Compound & Symmetry & Method & Result \\
\hline
Cu3NbTe2Se2 & Cmm2 & HSE06 with spin-orbit coupling & single-axis share of the spin texture at the conduction band minimum in HSE06 97 %; HSE06 spin splitting at the conduction band minimum 0.000 meV; HSE06 band gap including spin-orbit coupling 1.57 eV; uniaxial share of the spin texture around the valence band maximum, calculated with HSE06 76 %; VBM spin splitting (HSE06) 8 meV; HSE06 linear spin-splitting constant α_VBM 0.28 eV Å \\
triclinic AsTeSe2 & P1, #1 & HSE06 with spin-orbit coupling & single-axis share of the spin texture at the conduction band minimum in HSE06 79 %; HSE06 spin splitting at the conduction band minimum 120 meV; HSE06 band gap including spin-orbit coupling 0.98 eV; VBM spin splitting (HSE06) 36 meV; coefficient of the k-linear term in the conduction-band-edge spin splitting calculated with HSE06 0.462 eV Å; overall proportion of CBM spin polarization along one axis from HSE06 79 % \\
CuAu-ordered GaAlAs2 & P-4m2 & HSE06 with spin-orbit coupling & single-axis share of the spin texture at the conduction band minimum in HSE06 55 %; HSE06 spin splitting at the conduction band minimum 0.000 meV; HSE06 band gap including spin-orbit coupling 1.77 eV; VBM spin splitting (HSE06) 0.000 meV; HSE06 valence-band split-off energy 0.342 eV; HSE06 linear spin-splitting constant α_VBM 0.005 eV Å \\
monoclinic Tl3S2 & Pm, #6 & HSE06 with spin-orbit coupling & single-axis share of the spin texture at the conduction band minimum in HSE06 65 %; HSE06 spin splitting at the conduction band minimum 36 meV; HSE06 band gap including spin-orbit coupling 0.40 eV; VBM spin splitting (HSE06) 79 meV; coefficient of the k-linear term in the conduction-band-edge spin splitting calculated with HSE06 0.50 eV Å; overall proportion of CBM spin polarization along one axis from HSE06 65 % \\
sulvanite Cu3NbTe4 & P-43m & HSE06 with spin-orbit coupling & single-axis share of the spin texture at the conduction band minimum in HSE06 50 %; HSE06 spin splitting at the conduction band minimum 0.000 meV; HSE06 band gap including spin-orbit coupling 1.46 eV; VBM spin splitting (HSE06) 0.000 meV; HSE06 valence-band split-off energy 0.361 eV; coefficient of the k-linear term in the conduction-band-edge spin splitting calculated with HSE06 0.19 eV Å \\